Calculated properties

1. Au (Fm-3m), dissolved Ti: optB86b-vdW on r²SCAN geometries (remark: the same calculation in r2SCAN missed its lab check on differences between solutes; a moment differs between the k-meshes; this route is in doubt) activation energy for vacancy-mediated diffusion at equilibrium, referenced to the most stable site 1.81 eV